Simulation summary

Crystal	Space group	Case	Functional	Result
LaLuCu2O2Se2	P4mm, #99	uniaxially strained by -2.4% along [100]	r2SCAN+D4	atomic volume 16.6 Å3/atom
Pb2C	I-4m2	-	OFR2	density of states within about 0.2 eV of the Fermi energy 0.506 states/eV per atom
CoCuSn2	I-4m2, #119	-	r2SCAN	density of states within about 0.2 eV of the Fermi energy 0.400 states/eV per atom; mean Fermi velocity ⟨vF⟩ 6.204 10⁵ m/s; spin polarization around the Fermi energy -7.93 %; maximum local spin moment 1.571 μB
Rb2Li2GeO4	C2/m	-	DD-RSH-CAM	calculated band gap 6.31 eV
CuIn3P2Se2	P-4m2	-	r2SCAN	c33 84.73 GPa; c44 37.99 GPa; isotropic Poisson ratio (VRH) 0.310; longitudinal wave speed cL in a polycrystal 4.450 km/s; transverse elastic wave velocity in the polycrystal 2.334 km/s; Debye temperature from elastic constants 265.2 K
MgNb2Rh3	P4/mmm, #123	-	HISS	atomic volume 15.1 Å3/atom
KCdIrH6	F-43m, #216	-	N12	calculated band gap 3.34 eV
Lu2Ir3Ga	R-3m, #166	-	PET-OMat-S (machine-learned potential)	GH 71.79 GPa; aggregate Young's modulus Y (VRH) 189.0 GPa; c11 298.0 GPa; c12 104.8 GPa; c13 106.7 GPa; c33 312.7 GPa